Calculated properties

Calculations on FePt4Ni7 [P-1, #2] with r2SCAN+rVV10 yield a density of states within about 0.4 eV of the Fermi level of 0.871 states/eV per atom, a spin polarisation near the Fermi level of -62.61 % and a largest spin moment on one atom of 3.301 μB. With BEEF-vdW, we obtain for Sb incorporated on the Sn sublattice (SbSn) in SnSeTe [Pnma, #62] (substituted fraction x = 1/8) a density of states within about 0.4 eV of the Fermi level of 0.303 states/eV per atom. With r2SCAN+D3(BJ)-ATM, we obtain for C incorporated on the N sublattice (CN) (site 3 of 8) in HfZr2Ti5N8 [R3m, #160] (x_C = 4.17%) a density of states within about 0.4 eV of the Fermi level of 0.378 states/eV per atom. Calculations on LaCoIr [Imma, #74] with HSE06 hybrid DFT yield a density of states within about 0.4 eV of the Fermi level of 0.552 states/eV per atom. Calculations on a neutral Al-on-Cu antisite in Ru2PtCuAl2 [Cmmm] (24-atom cell) with r2SCAN meta-GGA yield a density of states within about 0.4 eV of the Fermi level of 0.636 states/eV per atom. Calculations on Fe5Pt2Ni [Pbam, #55] with r2SCAN meta-GGA yield a density of states within about 0.4 eV of the Fermi level of 0.681 states/eV per atom, a spin polarisation near the Fermi level of -62.91 % and a largest spin moment on one atom of 3.114 μB. Calculations on Pt substituting for Ag in Ti2Pd3Ag [P4mm] (1 in 4) with rSCAN yield a density of states within about 0.4 eV of the Fermi level of 0.507 states/eV per atom. Calculations on Ga substituting for Ge in Nb2BGe [P63/mmc] (1 in 8) with AM05 yield a density of states within about 0.4 eV of the Fermi level of 0.444 states/eV per atom. With r2SCAN+rVV10, we obtain for Cu5Al11 [P4mm] a density of states within about 0.4 eV of the Fermi level of 0.327 states/eV per atom. Calculations on CoPdNi5 [I4mm] with DFT (PBEsol) yield a density of states within about 0.4 eV of the Fermi level of 1.397 states/eV per atom, a spin polarisation near the Fermi level of -63.12 % and a largest spin moment on one atom of 1.739 μB. With DFT (PBEsol), we obtain for YRhPtSi2 [Cmme] a density of states within about 0.4 eV of the Fermi level of 0.361 states/eV per atom. Calculations on La3HfBi5 [P63/mcm, #193] with optPBE-vdW yield a density of states within about 0.4 eV of the Fermi level of 0.337 states/eV per atom. With SCAN+rVV10, we obtain for Zr incorporated on the Ta sublattice (ZrTa) in TaNbWMo [Cmm2, #35] (substituted fraction x = 1/9) (remark: doubtful) a density of states within about 0.4 eV of the Fermi level of 0.706 states/eV per atom. Calculations on a neutral Mo vacancy (VMo) in Mo3N2 [C2/c, #15] (30-atom simulation cell) with r2SCAN meta-GGA yield a density of states within about 0.4 eV of the Fermi level of 0.538 states/eV per atom. Calculations on a neutral Ti vacancy (next to 3 C and 3 O) in Ti4C3O [R-3m] (32-atom cell) with DFT (PBEsol) yield a density of states within about 0.4 eV of the Fermi level of 0.216 states/eV per atom. With r2SCAN meta-GGA, we obtain for a neutral Ru-on-Ge antisite (RuGe) in LaNiRuGe2 [I-4m2, #119] (25-atom simulation cell) a density of states within about 0.4 eV of the Fermi level of 0.624 states/eV per atom. With DFT (PBEsol), we obtain for a neutral Nb-on-Hf antisite (NbHf) (site 4 of 4) in Hf4NbCN4 [Cm, #8] (30-atom simulation cell) a density of states within about 0.4 eV of the Fermi level of 0.311 states/eV per atom. Calculations on a neutral interstitial N atom (N_i) in Zr5Sb3P [P63/mcm, #193] (36-atom simulation cell) with DFT-LDA yield a density of states within about 0.4 eV of the Fermi level of 0.550 states/eV per atom. Calculations on a neutral In interstitial in RuIn2 [P4/mmm] (24-atom cell) with SCAN+rVV10 yield a density of states within about 0.4 eV of the Fermi level of 0.493 states/eV per atom. Calculations on Bi substituting for Sn in Mg7InSn2 [I4/mmm] (10% Bi) with MS-PBEl yield a density of states within about 0.4 eV of the Fermi level of 0.277 states/eV per atom. Calculations on Mg2Sc2Ir4B [I4/mmm, #139] with SOGGA11 yield a density of states within about 0.4 eV of the Fermi level of 0.279 states/eV per atom. Calculations on Cu2In [Fd-3m] with r2SCAN+SOC (remark: doubtful) yield a density of states within about 0.4 eV of the Fermi level of 0.268 states/eV per atom. Calculations on a neutral Si vacancy (VSi) in Ti2WSi2 [P4/mbm, #127] (30-atom simulation cell) with r2SCAN meta-GGA yield a density of states within about 0.4 eV of the Fermi level of 0.454 states/eV per atom. With r2SCAN+D3(BJ), we obtain for TiPd2 [I4/mmm, #139] a density of states within about 0.4 eV of the Fermi level of 0.594 states/eV per atom. With DFT (PBEsol), we obtain for CoCu7 [P21/m, #11] a density of states within about 0.4 eV of the Fermi level of 0.552 states/eV per atom, a spin polarisation near the Fermi level of -36.41 %, a shear modulus (Hill average) of 61.36 GPa, a Young's modulus (Hill average) of 164.8 GPa, a largest spin moment on one atom of 1.406 μB and a Poisson's ratio (Hill average) of 0.343. With DFT (PBEsol), we obtain for BaCo2B2 [I4/mmm] a density of states within about 0.4 eV of the Fermi level of 0.415 states/eV per atom. With MS0, we obtain for Sb incorporated on the Pt sublattice (SbPt) (site 1 of 2) in TiPt3Te8 [P-3m1, #164] (substituted fraction x = 1/12) a density of states within about 0.4 eV of the Fermi level of 0.434 states/eV per atom. Calculations on In5GaS8 [I-4, #82] with DFT (PBEsol) yield a density of states within about 0.4 eV of the Fermi level of 0.242 states/eV per atom. Calculations on Cu2Te (copper(I) telluride) [C2/m, #12] with SG4 yield a density of states within about 0.4 eV of the Fermi level of 0.241 states/eV per atom. With BEEF-vdW, we obtain for a neutral S vacancy (VS) (site 6 of 7) in Nb2Sn2S7Se [P3m1, #156] (36-atom simulation cell) a density of states within about 0.4 eV of the Fermi level of 0.327 states/eV per atom. Calculations on Zn substituting for Al (site 3 of 3) in Cu4Al3 [R3m] (4.76% Zn) with DFT (PBEsol) yield a density of states within about 0.4 eV of the Fermi level of 0.297 states/eV per atom. Calculations on Pt3ZnSb2 [Cmcm, #63] with r2SCAN+rVV10+SOC yield a density of states within about 0.4 eV of the Fermi level of 0.363 states/eV per atom.